* ditellurium pentoxide (Te2O5) in P21: r²SCAN Frohlich constant for electrons 2.86, binding energy of the electron polaron 181 meV, conduction-band polaron mass 2.3 m_0, Fröhlich polaron coupling constant for holes 5.00, hole polaron stabilization energy 334 meV, average longitudinal optical (LO) phonon energy 62 meV